{"compound": "Tl2Zr(BO3)2", "space_group": "R-3m, rhombohedral", "method": "r2SCAN+rVV10", "shortest B–O bond length [Å]": 1.37, "shortest Zr–O bond length [Å]": 2.09, "shortest Tl–O bond length [Å]": 2.87}
{"compound": "V2RuGe", "space_group": "Ama2, orthorhombic", "method": "r²SCAN", "remark": "metallic, and in good metals electrons carry most of the heat", "K/μ": 1.87, "longitudinal sound velocity [km/s]": 6.62, "shear wave velocity [km/s]": 3.70, "average speed of sound [km/s]": 4.12, "Debye temperature TD [K]": 518, "minimum lattice thermal conductivity κ_min [W/(m K)]": 1.4}